{"compound": "Al4Ga2LuP7", "space_group": "Imm2", "system": "external pressure of 0.5 GPa", "method": "DFT (r2SCAN)", "electron band mass [m_0]": 1.92}
{"compound": "NiPtTi2Ge2", "space_group": "R3m", "method": "DFT (PBEsol)", "remark": "doubtful: two programs disagree under PBEsol", "electron band mass [m_0]": 2.38}
{"compound": "Mn2Cl2BrI", "space_group": "R3m", "system": "uniaxially strained by +1% along [0001]", "method": "r2SCAN+rVV10", "electron band mass [m_0]": 1.67}
{"compound": "GaAlAu2Se4", "space_group": "I222", "method": "BEEF-vdW", "remark": "doubtful: it relaxed to a cell whose proportions differ from the given one's by over 8%", "electron band mass [m_0]": 0.45}
{"compound": "wolframite InTaO4", "space_group": "P2/c", "system": "-3% uniaxial strain along [100], other dimensions held", "method": "vdW-DF2", "electron band mass [m_0]": 1.07}
{"compound": "MoW3O12", "space_group": "I4mm", "system": "external pressure of 9 GPa", "method": "mTASK", "remark": "doubtful", "electron band mass [m_0]": 0.27}
{"compound": "HgK2SiSe4", "space_group": "I-42m", "system": "in the unit cell of K2HgGeSe4", "method": "DFT (PBEsol)", "remark": "doubtful", "electron band mass [m_0]": 0.28}
{"compound": "ZnAg2SiTe3S", "space_group": "P1", "method": "hybrid DFT (HSE06)", "electron band mass [m_0]": 0.15}